First-principles data

formula	space group	case	method	remark	result
lithiowodginite (LiTa3O8)	-	T/K = 300	DFT (r2SCAN)	-	lattice thermal conductivity 3.3 W/m-K; monoisotopic lattice thermal conductivity 3.3 W/m-K; lattice thermal conductivity of a polycrystal with 100 nm grains 2.6 W/m-K; thermal diffusivity of the lattice 1.2 mm²/s; heat capacity at constant volume (C_v) 2.71 MJ/(m³ K); specific-heat-weighted anharmonic phonon linewidth in percent of frequency 3.2
Ag6SnF12	R-3, No. 148	-	DFT (r2SCAN)	may be too low, without LO-TO splitting	largest phonon frequency in the Brillouin zone 558 cm^-1
Pd5ZnSe	P4/mmm, No. 123	-	r2SCAN + SOC	The undoped crystal's own electrons and holes change the coefficient by 10 μV/K or more up to 10²¹ per cm³ at 300 K, up to 10²¹ at 600 K and up to 10²¹ at 900 K, and the second set's often at heavier doping and lower temperature too. Those values hang on the overlap, and on giving electrons and holes the same relaxation time. r2SCAN can close a real gap. HSE06 gives these bands no gap	intrinsic Seebeck coefficient at 300 K 14 μV K⁻¹; intrinsic Seebeck coefficient at 600 K 27 μV K⁻¹; intrinsic Seebeck coefficient at 900 K 36 μV K⁻¹
rutile manganese(IV) oxide	-	T/K = 600	r2SCAN+U	-	phonon frequency below which 50% of the heat is carried 160 cm^-1; phonon frequency below which 90% of the heat is carried 342 cm^-1
Zr2RuPtSb2	I-42d, No. 122	-	DFT (r2SCAN)	-	avg. on-site spring constant k of Zr 190 N/m; avg. on-site spring constant k of Ru 209 N/m; avg. on-site spring constant k of Pt 172 N/m; avg. on-site spring constant k of Sb 175 N/m
Bi6O8S	R-3, No. 148	-	DFT (r2SCAN)	-	frequency of the most intense Raman mode 140 cm^-1; integrated intensity of the strongest Raman line as a percentage of the total 28; scattering efficiency of the strongest Raman line 1400 ×10⁻⁹ per cm per sr; total Raman efficiency S_tot 5100 ×10⁻⁹ per cm per sr; average electronic dielectric constant 6.21
ordered Mg0.5Hg0.5Se	Pmn21, No. 31	-	r2SCAN+rVV10 and r2SCAN	signs depend on the cell's orientation	piezoelectric stress constant (e15) -0.24 C m⁻²; piezoelectric stress constant (e24) -0.22 C m⁻²; piezoelectric stress constant (e31) -0.29 C m⁻²; piezoelectric stress constant (e32) -0.20 C m⁻²; piezoelectric stress constant (e33) 0.34 C m⁻²
SbAsTeSe2	R3m, No. 160	-	r2SCAN+rVV10	-	ΔH_f -0.2 eV per atom